First-principles data

Within HISS, a Ge dangling bond (backed by two Ge and one O) with B in place of the Ge near the interface of Al2O3 on Ge(001) (d = 0.8 Å into Ge, interface 1: upper Ge(001)/Al<sub>2</sub>O<sub>3</sub>) (remark: one site in one model; shallow levels aren't counted; the defect moves or rebonds away from this site) is found to have an equilibrium charge state at E<sub>F</sub> = E<sub>VBM</sub> of Ge of 0.00 e and a stable charge state at the Ge CBM of -2 e.